Simulation summary

harmonic transition-state theory on RPBE//rev-vdW-DF2 gives the reaction Al(CH3CH(CH2)CH3)2(N(CH3)2)* → Al(CH3CH(CH2)CH3)(N(CH3)2)* + CH3CH(CH2)CH3* on Al-terminated γ-TiAl(110) a lg(k_fwd/s⁻¹) at 200 °C of 11.3, a lg(k_fwd/s⁻¹) at 300 °C of 11.5, a lg(k_fwd/s⁻¹) at 400 °C of 11.7, a base-10 logarithm of the per-site reverse rate constant in s⁻¹ at 300 °C and unit coverages of 5.1 and a log10 of the reactive sticking probability at 300 °C of -6.8. harmonic transition-state theory on rev-vdW-DF2 gives Ta(NH2)F* isomerization to Ta(HF)(NH)* on ε-TaN(10-11) (N termination) (remark: this method missed its lab check on barriers) a lg(k_fwd/s⁻¹) at 200 °C of -12.0, a lg(k_fwd/s⁻¹) at 300 °C of -7.4, a lg(k_fwd/s⁻¹) at 400 °C of -4.2 and a log₁₀ of the backward rate constant kb (s⁻¹) at 300 °C of 10.4. harmonic transition-state theory on rev-vdW-DF2 predicts that RuF* + H* → Ru* + HF* on an Al-terminated RuAl(100) slab (remark: this method missed its lab check on barriers; an earlier saddle may be higher) has a base-10 logarithm of the per-site forward rate constant in s⁻¹ at 200 °C and unit coverages of -0.9, a base-10 logarithm of the per-site forward rate constant in s⁻¹ at 300 °C and unit coverages of 1.5, a base-10 logarithm of the per-site forward rate constant in s⁻¹ at 400 °C and unit coverages of 3.1 and a base-10 logarithm of the per-site reverse rate constant in s⁻¹ at 300 °C and unit coverages of 11.1. harmonic transition-state theory on optB88-vdW//rev-vdW-DF2 predicts that CH2CHCH2(ads) → CH2CHCH(ads) + H(ads) on Si-terminated IrSi(011) (axes b < a < c) (remark: the same calculation in rev-vdW-DF2 missed its lab check on barriers) has a lg(k_fwd/s⁻¹) at 200 °C of 1.5, a lg(k_fwd/s⁻¹) at 300 °C of 3.5, a lg(k_fwd/s⁻¹) at 400 °C of 4.9 and a base-10 logarithm of the per-site reverse rate constant in s⁻¹ at 300 °C and unit coverages of 4.3.